Simulation summary

Task: estimate the HSE06 hybrid DFT result for a Re_Ge center in A15 Mo3Ge (sublattice concentration 1/8).
Answer: density of states N(E) averaged over approximately E_F ± 0.4 eV 0.497 states/eV per atom

Q: What does SevenNet-0 (machine-learned potential) give for a Te_Sb center in ordered In0.5Ga0.5As0.5Sb0.5 (space group P2221, No. 17) (sublattice concentration 1/8)?
A: The substitution energy is -0.34 eV.

Q: What does DFT (PBEsol) give for Mg5PrY2 (space group Fmmm, No. 69)?
A: The mean atomic volume is 25.7 Å³/atom.

Task: estimate the r2SCAN meta-GGA result for SrAg2InGa (space group Imm2, No. 44).
Answer: formation energy -0.34 eV per atom

Q: What does HSE06+D3(BJ) give for S substituting for I (site 3 of 6) in MgI2 (space group P3m1) (1 in 24)?
A: The theoretical largest energy gap near the Fermi level is 3.012 eV, the theoretical HOMO-LUMO energy gap ΔE_HL is 1.109 eV, the total magnetization of the cell is 1 Bohr magnetons and the maximum local spin moment is 0.614 Bohr magnetons.

Task: estimate the SG4 result for a neutral Sn_Rh center in Sr2Rh3Sn (space group R-3m, No. 166) (supercell size: 24 atoms, reference: pure elements) (remark: doubtful: it includes the strain energy of another functional's geometry).
Answer: E_f -0.47 eV

Q: What does r2SCAN meta-GGA give for ordered CaMg1.5Zn0.5 (space group P63/mmc, No. 194)?
A: The a is 6.150 Å, the lattice parameter c is 9.411 Å, the crystallographic density D_x is 2.354 g/cm^3, the average nearest-neighbor distance is 3.093 Å and the shortest interatomic distance is 2.927 Å.

Q: What does HSE06 hybrid DFT give for a P_Se center in ordered InSe0.5S0.5 (space group P-6m2, No. 187) (12.5% P doping)?
A: The theoretical largest energy gap near the Fermi level is 0.640 eV and the maximum local spin moment is 0.203 Bohr magnetons.

Q: What does r2SCAN meta-GGA give for Ba4Zn4N (space group I4/mmm)?
A: The a is 7.915 Å and the lattice parameter c is 8.673 Å.

Q: What does r2SCAN+rVV10+SOC give for a Li_Mg center (site 1 of 3) in Mg3Cd3S4Te2 (space group Cm, No. 8) (sublattice concentration 1/9) (remark: doubtful: it includes the strain energy of another functional's geometry)?
A: The substitution energy is 0.85 eV.

Task: estimate the r2SCAN-L result for the (100) surface of Ca2Ni2Zn (space group Immm) (8.2 Å film).
Answer: theoretical VBM–CBM gap 0.00 eV

Task: estimate the r2SCAN meta-GGA result for a neutral Ga_In center (site 2 of 5) in ordered In0.625Ga0.375P0.75As0.25 (space group Pm, No. 6) (supercell of 32 atoms).
Answer: average outward breathing displacement of the defect's nearest neighbours -0.122 Å and largest host-atom relaxation distance 0.149 Å

Task: estimate the HSE06 hybrid DFT result for K2NiF4-type Sr2SnO4 (space group I4/mmm, No. 139).
Answer: a 4.059 Å, lattice parameter c 12.61 Å, crystallographic density D_x 5.720 g/cm^3, average nearest-neighbor distance 2.144 Å and mean Sr–neighbor distance (9 nearest neighbors) 2.765 Å
In the lab, it shows a = 4.037, c = 12.53 Å (K2MgF4 type).

Q: What does DFT (PBEsol) give for Y4Sc3 (space group I4/mmm, No. 139) (remark: without LO-TO splitting)?
A: The highest Γ-point phonon frequency is 185 1/cm.

Task: estimate the HSE06 hybrid DFT result for a neutral Va_Sc center in Sc3IrO6 (space group R-3, No. 148) (supercell size: 40 atoms, reference: pure elements) (remark: doubtful: it includes the strain energy of another functional's geometry).
Answer: E_f 9.58 eV

Q: What does DFT-LDA give for a MgCrO3(0001) slab (space group R-3, No. 148) (thickness t = 9.1 Å)?
A: The density of states N(E) averaged over approximately E_F ± 0.2 eV is 0.522 states/eV per atom, the DOS spin polarization near E_F is 100 % and the maximum local spin moment is 2.255 Bohr magnetons.

Task: estimate the B1WC result for ordered Ba0.5Sr0.5PtTe (space group Imm2, No. 44) (remark: doubtful: it includes the strain energy of another functional's geometry).
Answer: energy of mixing ΔE_mix (reference states: BaPtTe and SrPtTe, both in space group P63/mmc) 7.593 meV atom⁻¹

Task: estimate the BLYP result for ordered Mg0.5Zn0.5Se0.125Te0.875 (space group Pmm2, No. 25).
Answer: mean atomic volume 32.8 Å³/atom

Task: estimate the r2SCAN meta-GGA result for a Bi_Hg center in ordered Mg0.5Hg0.5O (space group R-3m, No. 166) (sublattice concentration 1/13).
Answer: total magnetization of the cell 1 Bohr magnetons and maximum local spin moment 0.090 Bohr magnetons

Task: estimate the AM05 result for HfRe2 (space group P63/mmc, No. 194).
Answer: density of states N(E) averaged over approximately E_F ± 0.4 eV 0.860 states/eV per atom

Q: What does DFT (PBEsol) give for the (11-20) surface of In3GaAs4 (space group P3m1) (6.3 Å film)?
A: The CBM depth below vacuum is 4.34 eV.

Task: estimate the r2SCAN meta-GGA result for Co3NiAs3S5 (space group R3, No. 146).
Answer: density of states N(E) averaged over approximately E_F ± 0.4 eV 0.539 states/eV per atom

Task: estimate the HSE03 result for a 2D slab of 2H-VSe2 (space group P63/mmc, No. 194) (1-layer slab) (remark: doubtful: this k-mesh is coarse for a metal).
Answer: ionization potential (IP) 6.17 eV

Q: What does r2SCAN meta-GGA give for a WMo2Si6(001) slab (space group Fmmm, No. 69) (thickness t = 6.8 Å)?
A: The density of states N(E) averaged over approximately E_F ± 0.2 eV is 0.538 states/eV per atom.